Crystal, Symmetry, Method, ρ [g/cm3], Average distance from each atom to its closest neighbor [Å], Lattice parameter along the a axis [Å], c-axis length [Å], Average distance from the Te site to its 4 nearest neighbors [Å]
MgCdZn3Te5, #160, r2SCAN meta-GGA, 5.217, 2.682, 4.421, 54.76, 2.719